DFT results

We ran HISS on near-interfacial O_i defect in an a-Al2O3/a-InGaZn4O7 stack (0.3 Å into the amorphous Al2O3 from interface 2, bonded to 1 Al + 1 O at charge 0, bonded to 2 Al + 1 Ga at charge -2, Fermi level at the VBM of amorphous InGaZn4O7, against O2 molecules) (remark: one site in one model; not converged with the cell's size; not checked against measurements) and found that its ΔEf, charge state -1 is 3.10 eV and its ΔEf, charge state -2 is 5.05 eV.

When a regular O atom near the interface of amorphous Al2O3 on ZnO(11-20) (0.8 Å into the amorphous Al2O3 from interface 2, total charge +1, reaction: O-H → H on another O, sought towards the channel's middle) is calculated with r2SCAN + transition-state theory with a kT/h prefactor (remark: one path at one site in one model; not checked against measurements), the log₁₀ of the forward reaction rate (s⁻¹) including zero-point energy at 125 °C is 0.5 and the log₁₀ of the forward reaction rate (s⁻¹) including zero-point energy at 400 °C is 5.8.

When strontium- and germanium-codoped wurtzite AlN, with 12.5% and 12.5% of cation sites occupied, respectively (cell and ions relaxed to zero stress, one Al36Sr6Ge6N48 SQS cell, single ferroelectric domain) is calculated with LDA (remark: not checked against measurements), the 33 component of the piezoelectric stress tensor e is 1.29 C/m², the 31 component of the piezoelectric stress tensor e is -0.48 C/m², the 15 component of the piezoelectric stress tensor e is -0.42 C/m² and the thin-film piezoelectric stress constant e31,f (clamped) is -0.91 C/m².

We ran transition-state theory on r2SCAN-D4//PBE0-D3(BJ) on the gas-phase reaction Hf(MeCp)2Me(OMe) + HF → Hf(MeCp)MeF(OMe) + MeCpH (remark: not checked against measurements; the barrier from the reactants' complex may be much higher) and found that its base-10 logarithm of the per-molecule reaction rate in s⁻¹ at 200 °C and p(co-reactant) = 100 Pa is -0.2, its base-10 logarithm of the per-molecule reaction rate in s⁻¹ at 300 °C and p(co-reactant) = 100 Pa is 0.3 and its base-10 logarithm of the per-molecule reaction rate in s⁻¹ at 400 °C and p(co-reactant) = 100 Pa is 0.6.

When the band of the symmetric B-H stretch of BH2 bonded to two Ge (one mode per cell) at the reacting site after the step BH3(g) → BH2* + H* (at the two atoms of one dimer (bare Ge and bare Ge)) on adsorbate-free Si(001)-(2x1) (2.4 nm² surface cell) is calculated with PBEsol (remark: the product may have lower forms), the average bond length for the stretching mode is 1.210 Å.

When the gas-phase reaction Ir(iPr-amd)3 + H2O → Ir(OH)(iPr-amd)2 + HiPr-amd (iPr-amd: N,N'-diisopropylacetamidinato) is calculated with transition-state theory on PBE0-D3(BJ) (remark: not checked against measurements; the saddle lies below the separated products; the barrier from the reactants' complex may be much higher), the base-10 logarithm of the per-molecule reaction rate in s⁻¹ at 200 °C and p(co-reactant) = 100 Pa is -7.8, the base-10 logarithm of the per-molecule reaction rate in s⁻¹ at 300 °C and p(co-reactant) = 100 Pa is -6.0 and the base-10 logarithm of the per-molecule reaction rate in s⁻¹ at 400 °C and p(co-reactant) = 100 Pa is -4.8.

When the gas-phase dissociative electron attachment e⁻ + MgBr2 → MgBr⁻ + Br is calculated with CCSD(T)//ωB97X-D3(BJ) (remark: not checked against measurements), the thermochemical threshold at 0 K is 2.42 eV.

When the reaction HCN* → CH* + N* on Ir(111) is calculated with harmonic transition-state theory on rev-vdW-DF2 (remark: this method missed its lab check on barriers), the log10 of the forward rate constant in s⁻¹ at 200 °C is 4.4, the log10 of the forward rate constant in s⁻¹ at 300 °C is 5.9, the log10 of the forward rate constant in s⁻¹ at 400 °C is 7.0, the log10 of the backward rate constant in site⁻¹ s⁻¹ at 300 °C and unit coverages is -1.9 and the log10 of the reactive uptake coefficient per gas-surface collision at T = 300 °C is 0.0.

We ran r2SCAN on an O vacancy with added NH near the interface of amorphous HfO2 on amorphous InGa3Zn2O8 (0.7 Å into the amorphous InGa3Zn2O8 from interface 1) (remark: one site in one model; the glass itself may hold the carrier; the passivant doesn't stay bonded at the defect; includes a wider rearrangement of the stack; the same calculation in HSE06 missed its lab check) and found that its defect level (+4/0) above EV of a-InGa3Zn2O8 is 1.18 eV.

We ran r2SCAN on an O atom (bonded to 2 In, 1 Ga and 1 Zn; 3.61 Å from the defect) at interstitial H (charge -1; as a hydroxyl; nearest metals Ga at 2.4 Å, In at 2.6 Å, In at 2.6 Å, In at 2.6 Å and In at 2.9 Å) in amorphous InGaZnO_x (In/Ga/Zn molar ratio 2/2/1) (remark: such values missed their lab check; a learned potential made the glass; it may ionize in a larger cell; metals trap two of the electrons, and in HSE06 such forms are almost never as stable as charge +1) and found that its ¹⁷O quadrupolar coupling constant C_Q is -2.33 MHz and its quadrupolar asymmetry parameter ηQ is 0.36.

When the P_Si defect in alpha-quartz silicon dioxide (charge 0, spin 1/2, about C2 symmetry, nucleus: Si with 4 O at 1.60 to 1.62 Å, 4.5 Å from the atom with the most spin, mean of 2 alike) is calculated with HSE06 (remark: this charge is never the stable one; the isotropic part lacks core polarization), the isotropic part of the ²⁹Si hyperfine tensor is 0.65 MHz and the b(²⁹Si) (A∥ = a + 2b) is -0.18 MHz.

When an O atom (bonded to 3 In and 1 Zn; 2.51 Å from the defect) at interstitial H (charge -1; as H on metal; nearest metals Zn at 1.6 Å, In at 2.1 Å, In at 2.9 Å, In at 3.0 Å and In at 3.1 Å) in amorphous InGaZnO_x (In/Ga/Zn molar ratio 4/2/3) is calculated with r2SCAN (remark: not checked against measurements; a learned potential made the glass; usually not the lowest form at this charge; without the cell's charged background, about 0.2 eV higher per unit of positive charge; with the core hole its sign may differ), the initial-state O 1s core-level binding energy shift relative to the O average in the defect-free film is -0.52 eV and the initial-state chemical shift of the O 1s XPS binding energy from the same atom's defect-free value is -0.13 eV.

When gaseous TiBr (name: titanium monobromide) is calculated with PBE0-D3(BJ)//ωB97X-D3(BJ) (remark: the doublet is spin-contaminated, so the true gap may differ much), the electronic spin-state splitting E_doublet − E_quartet is 0.57 eV.

When the Mn_Si defect in β-silicon nitride (charge -2, spin 5/2, about Cs symmetry, nucleus: N with 2 Si at 1.65 Å and 1 Mn at 1.98 Å, 1.98 Å from the atom with the most spin) is calculated with PBEsol on HSE06 geometries, the ¹⁴N Fermi contact hyperfine constant is 0.86 MHz, the ¹⁴N anisotropic hyperfine constant b (A∥ = a + 2b) is 0.35 MHz, the ¹⁴N quadrupole coupling constant e²qQ/h is 1.24 MHz and the Voronoi atomic spin population ρ is 0.110 electrons.

We ran ωB97M-V//ωB97X-D3(BJ) on the gas-phase dissociation Rh(EtCp)(C2H4)2⁻ → Rh(C2H4)2⁻ + EtCp (remark: not checked against measurements; the ion is at best metastable) and found that its dissociation energy at 0 K is 2.32 eV.

We ran r2SCAN ΔSCF on HSE06 geometries on a Hf atom (bonded to 8 O at 2.09 to 2.74 Å; 3.0 Å into the amorphous HfO2 from the interface at the N face (000-1) of GaN) in a stack of HfO2-covered GaN(0001) (remark: atoms' shifts narrowly missed their lab check; one small model of the interface; the frozen core made Hf's shifts 21% too large in test molecules) and found that its Hf 4f CLS vs. mean BE inside a-HfO2 is 0.63 eV.

When the step along [-12-10] (that of faces tilted towards (0001)) on the (10-11) surface of Ru [P63/mmc] (unreconstructed, terrace ending in a close pair of planes, one layer high, from the vicinal (10-12) surface with terraces 6.0 Å wide, lowest-energy edge termination in PBEsol, whose least coordinated atom is Ru with 7 neighbours) is calculated with r2SCAN+rVV10 on rescaled PBEsol geometries (remark: this method missed its lab check; depends on the convention for the terraces' area, here their perpendicular projection), the energy to form one repeat length of step edge is 403 meV and the ledge energy per unit length is 149.2 meV/Å.

We ran PBEsol on rescaled r2SCAN geometries on C trapped at a vacancy of Al in titanium trialuminide (TiAl3) [I4/mmm, #139] (the lowest of the inequivalent Al sites, C next to 2 Ti and 3 Al, including the vacancy's formation, C taken from diamond, removed Al referred to the pure element) (remark: not checked against measurements) and found that its solution energy E_sol excluding zero-point energy is 2.50 eV.

When CH2CH* dissociation to C2H2* + H* at the (111) surface of platinum is calculated with rev-vdW-DF2, the C–H distance in the transition state, breaking bond is 1.45 Å, the magnitude of the imaginary vibrational wavenumber at the saddle point, slab kept rigid is 711 cm⁻¹, the net QTAIM charge on the adsorbate in the transition state is -0.02 e and the ZPE correction to the forward barrier is -0.12 eV.

We ran PBEsol on r2SCAN+rVV10 geometries on an unsupported (10-10) nanosheet of 6 cation layers taken from the wurtzite polymorph of GaN (P6_3mc) (cell: 2×1, cell area: 33 Å², NH3 uptake: 1 per face per cell) (remark: not checked against measurements; sensitive to the arrangement of H) and found that its magnitude of the vacuum-level offset between the two faces is 0.00 eV.

When Si (Fd-3m) doped with 1.85 at.% substitutional Ge (9.2×10²⁰ cm⁻³) (neutral dopants in a periodic supercell, undoped r2SCAN lattice parameters, without SOC) is calculated with HSE06 on r2SCAN geometries (remark: not checked against measurements), the number of free charge carriers in the host bands per impurity atom is 0.00, the computed Eg (undoped host) is 1.149 eV and the computed occupied–unoccupied gap of the doped cell on the sampled k-grid is 1.141 eV.

When the polar Pca2₁ phase of HfO2 with 12.5 cat.% Al and compensating vacancies on 3.12% of O sites, the Al filling adjacent cation planes perpendicular to b in turn (fully relaxed (zero stress), Hf28Al4O62 supercell, single ferroelectric domain, Voigt axes 1 ∥ long lattice vector and 3 ∥ P counted from fluorite) is calculated with HSE06 (remark: not checked against measurements), the elastic stiffness coefficient c44 (Voigt notation) is 93 GPa, the elastic stiffness coefficient c55 (Voigt notation) is 63 GPa and the elastic stiffness coefficient c66 (Voigt notation) is 103 GPa.

We ran HSE06 on r2SCAN geometries on an O atom (bonded to 1 In, 1 Ga and 2 Zn at 1.92 to 2.14 Å) in a-InGaZnO4 (low density, 4.75 g/cc) (melt-quench model no. 7, without defects) (remark: such values missed their lab check; a learned potential made the glass) and found that its ¹⁷O quadrupolar coupling constant C_Q is -2.26 MHz.

When SiCH3* dissociation to CH3* + Si* at the (110) surface of molybdenum is calculated with harmonic transition-state theory on optB88-vdW//rev-vdW-DF2 (remark: the same calculation in rev-vdW-DF2 missed its lab check on barriers), the log10 of the forward rate constant in s⁻¹ at 200 °C is -0.4, the log10 of the forward rate constant in s⁻¹ at 300 °C is 1.8, the log10 of the forward rate constant in s⁻¹ at 400 °C is 3.3 and the log10 of the backward rate constant in site⁻¹ s⁻¹ at 300 °C and unit coverages is 2.7.

When the N-on-S substitutional defect in unsupported monolayer 2H-WS2 subjected to 2% equibiaxial compression is calculated with r2SCAN+rVV10 (remark: such values missed their lab check), the ε(+1/0) − Ev is -0.36 eV, the Ec − ε(+1/0) is 2.47 eV, the charge-state transition energy E(+1/0) on the absolute vacuum scale is -6.23 eV, the ε(0/-1) − Ev is 0.78 eV, the Ec − ε(0/-1) is 1.33 eV and the charge-state transition energy E(0/-1) on the absolute vacuum scale is -5.09 eV.

When surface decomposition of SiHI3* to SiHI2* + I* on the Si termination of TaSi2(10-12) is calculated with rev-vdW-DF2 (remark: not checked against measurements; the surface itself rearranges), the surface reaction energy ΔE, each adsorbate in its own cell is -1.55 eV.

When polar orthorhombic Hf0.5Zr0.5O2 whose cation sites are 6.25% Ga and 6.25% Sc, with 3.12% of the O sites vacant to compensate (cell and ions relaxed to zero stress, single Hf14Zr14Ga2Sc2O62 SQS cell, single-domain state, 1 along the long axis, 3 along P measured from the fluorite phase) is calculated with LDA (remark: not checked against measurements; a more distorted form of the stress-free polar phase is lower), the elastic stiffness coefficient c44 (Voigt notation) is 68 GPa, the elastic stiffness coefficient c55 (Voigt notation) is 66 GPa and the elastic stiffness coefficient c66 (Voigt notation) is 97 GPa.

When an isolated neutral Br–In atom pair (lowest-lying state found, measured from the free-atom dissociation limit) is calculated with scalar-relativistic LDA (remark: not checked against measurements), the interaction energy ΔE_int at 0.7 Å is 842.2 eV, the interaction energy ΔE_int at 0.8 Å is 514.3 eV, the interaction energy ΔE_int at 0.9 Å is 313.0 eV, the interaction energy ΔE_int at 1 Å is 193.4 eV, the interaction energy ΔE_int at 1.1 Å is 122.3 eV and the interaction energy ΔE_int at 1.2 Å is 78.68 eV.

When the reaction Si-O + H2 → Si-H + H-O of one molecule with one Si-O bond in a-SiO2 (1 OH per 6 Si, Si36O75H6 supercell) (one site chosen for a low-lying TS, d(Si–O) = 1.63 Å, ∠Si–O–Si = 138°, 4 O on the attacked Si, 2 Si on the leaving O) is calculated with r2SCAN on r2SCAN+rVV10 geometries (remark: barely checked against measurements; the glass is a bond-switching model; probably about 0.2 eV too low, to judge by coupled cluster on molecules), the transition-state energy relative to the gas-phase molecule and pristine glass is 2.12 eV and the transition-state energy above the molecule's lowest state beside the bond is 2.15 eV.

We ran DLPNO-CCSD(T)/CBS//B3LYP-D4 plus ωB97M-V/SMD solvation on the reaction SiF3(OSiH3) + H2O → SiH3(OH) + SiF3(OH) in aqueous solution (1 molar in pure water, molecules treated as undissociated, explicit solvent omitted) (remark: checked against only a few measurements) and found that its ΔrG(25 °C) is 4.0 kJ/mol.

We ran RPBE//rev-vdW-DF2 on the reaction CH3N(CH)CHCHN(CH2)CH2* → CH3N(C)CHCHN(CH2)CH2* + H* on Ni-terminated δ-Ni2Si(100) (axes b < a < c) (remark: not checked against measurements) and found that its surface reaction energy ΔE, each adsorbate in its own cell is 0.38 eV.

When an O atom (bonded to 4 In at 2.15 to 2.26 Å) in amorphous InGaZnO_x (In/Ga/Zn molar ratio 10/1/1) (melt-quench model no. 1, without defects) is calculated with r2SCAN with semicore states (remark: such values missed their lab check; a learned potential made the glass), the ¹⁷O quadrupolar coupling constant C_Q is 1.79 MHz.